Computed values

ordered GeS0.25Se0.75 in Pm by rev-vdW-DF2 → shear modulus (Hill average) 19.62 GPa, Young's modulus (Hill average) 48.03 GPa, Poisson's ratio (Hill average) 0.224
In3PAs2 in Imm2 by r2SCAN → hole mass (harmonic mean over directions) 0.103 m_e
Hg2TeS in P-4m2 by r2SCAN → volume 31 Å³/atom
MnNiAl in P63/mmc, (11-20) face, 8.3 Å thick layer by SevenNet-l3i5 (machine-learned potential) → surface energy 1.8 J/m2
KHInBP2O9 in P-1 by PBE → lattice constant a 5.352 Å, lattice constant b 8.454 Å, lattice constant c 8.495 Å, density 3.265 g/cm³, mean distance to the nearest neighbour 1.574 Å, mean distance from K to its 10 nearest neighbours 3.011 Å
BiI3-type FeCl3, 2D sheet, thickness of 2 layers by rev-vdW-DF2 (remark: not the ground state) → net moment 1.3 μB/atom
ordered Na0.5Li0.5NbO3 in R3 by PW91 → volume 12 Å³/atom
MoCr2Si6 in C222, (001) face, 6.4 Å thick layer by MACE-MPA-0 (machine-learned potential) → surface energy 1.7 J/m2
Sc2GaBi3 in P-6m2, neutral Ga interstitial, 24-atom cell by WC → density of states within about 0.4 eV of the Fermi level 0.568 states/eV per atom
rock-salt TaC in Fm-3m, (110) face, 6.3 Å thick layer by vdW-DF-cx → work function 4.1 eV; vs expt.: TaC (Fm-3m): work function 3.8 eV
ordered Si0.5Sn0.5 in P-6m2 by r2SCAN → lattice constant a 4.231 Å, lattice constant c 6.992 Å, density 4.498 g/cm³, mean distance to the nearest neighbour 2.485 Å, mean distance from Sn to its 4 nearest neighbours 2.660 Å
SbAsP2 in P1, sheet, 2 layers by PBE+D3(BJ) → cleavage energy 0.7 J/m2